Computed values

Task: estimate the rev-vdW-DF2 result for gaseous Zr2(NMe2)6I2 (from the crystal with space group P-1, 2 formula units per primitive cell).
Answer: electric dipole moment 0.01 D, average Zr-I bond distance 2.864 angstrom, average Zr-N bond distance 2.169 angstrom and mean bridged Zr-Zr distance 3.466 Å

Q: What does rev-vdW-DF2 give for gaseous Ni(S2CNEt2)2 (from the crystal with space group P21/c, 2 formula units per primitive cell)?
A: The electric dipole moment is 0.00 D, the lowest harmonic vibrational wavenumber is 15 1/cm and the average Ni-S bond distance is 2.198 angstrom.

Task: estimate the ωB97X-D3(BJ) result for gaseous Ta(OOH)F4.
Answer: electric dipole moment 2.35 D

Task: estimate the PBE0-D3(BJ) result for gaseous SrCp2.
Answer: electric dipole moment 0.21 D, highest occupied molecular orbital (HOMO) energy -6.09 eV, calculated HOMO-LUMO energy gap 5.17 eV, vibrational zero-point energy 434.3 kJ mol⁻¹, standard absolute molar entropy, 298 K 426 J/(mol K) and harmonic wavenumber of the most intense infrared absorption 770 1/cm

Q: What does ωB97M-V without VV10//ωB97X-D3(BJ) give for gaseous Cu(CO)2 (name: dicarbonylcopper)?
A: The electric dipole moment is 0.00 D.

Q: What does scalar-relativistic r2SCAN give for the titanium–manganese neutral-atom pair in isolation (lowest-energy state found, μ > 0 for Mn(δ+) polarity)?
A: The electric dipole moment at an internuclear distance of 0.2 Å is 1.28 D, the electric dipole moment at an internuclear distance of 0.25 Å is -1.72 D, the electric dipole moment at an internuclear distance of 0.3 Å is -1.89 D, the electric dipole moment at an internuclear distance of 0.35 Å is -1.99 D, the electric dipole moment at an internuclear distance of 0.4 Å is 0.36 D and the electric dipole moment at an internuclear distance of 0.45 Å is 0.67 D.

Task: estimate the ωB97M-V without VV10//ωB97X-D3(BJ) result for gaseous SiF(NH2) (name: amidofluorosilicon).
Answer: electric dipole moment 2.31 D

Task: estimate the PBE0-D3(BJ) result for gaseous SbMe2(SiMe3).
Answer: electric dipole moment 1.15 D, highest occupied molecular orbital (HOMO) energy -6.03 eV, calculated HOMO-LUMO energy gap 5.71 eV, vibrational zero-point energy 482.8 kJ mol⁻¹, standard absolute molar entropy, 298 K 492 J/(mol K) and harmonic wavenumber of the most intense infrared absorption 859 1/cm

Task: estimate the ωB97M-V without VV10//ωB97X-D3(BJ) result for gaseous RuCl2Br (name: bromodichlororuthenium).
Answer: electric dipole moment 0.27 D

Task: estimate the ωB97X-D3(BJ) result for gaseous IrH(CH3O)(acac)(CO)2 (acac: acetylacetonate).
Answer: electric dipole moment 2.27 D

Task: estimate the PBE0-D3(BJ) result for gaseous RuI4.
Answer: electric dipole moment 0.00 D, highest occupied molecular orbital (HOMO) energy -6.93 eV, calculated HOMO-LUMO energy gap 2.78 eV, vibrational zero-point energy 7.3 kJ mol⁻¹, standard absolute molar entropy, 298 K 418 J/(mol K) and harmonic wavenumber of the most intense infrared absorption 270 1/cm

Q: What does ωB97M-V without VV10//ωB97X-D3(BJ) give for gaseous InBr2I (name: dibromoiodoindium)?
A: The electric dipole moment is 0.79 D.

Task: estimate the PBE0-D3(BJ) result for gaseous Cr(nacnac)3 (nacnac: N,N'-dimethyl-2,4-pentanediiminato).
Answer: electric dipole moment 0.05 D, highest occupied molecular orbital (HOMO) energy -4.70 eV, calculated HOMO-LUMO energy gap 3.88 eV, vibrational zero-point energy 1540.1 kJ mol⁻¹, standard absolute molar entropy, 298 K 826 J/(mol K) and harmonic wavenumber of the most intense infrared absorption 1630 1/cm

Task: estimate the ωB97X-D3(BJ) result for gaseous Hf(OSi(NH2)3)(CH3O)3.
Answer: electric dipole moment 1.39 D

Task: estimate the ωB97X-D3(BJ) result for gaseous PtF5.
Answer: electric dipole moment 1.74 D

Task: estimate the scalar-relativistic r2SCAN result for the beryllium–scandium neutral-atom pair in isolation (lowest-energy state found, μ > 0 for Sc(δ+) polarity).
Answer: electric dipole moment at an internuclear distance of 0.7 Å 3.30 D, electric dipole moment at an internuclear distance of 0.8 Å 3.88 D, electric dipole moment at an internuclear distance of 0.9 Å 4.37 D, electric dipole moment at an internuclear distance of 1 Å 4.71 D, electric dipole moment at an internuclear distance of 1.1 Å 4.88 D and electric dipole moment at an internuclear distance of 1.2 Å 4.85 D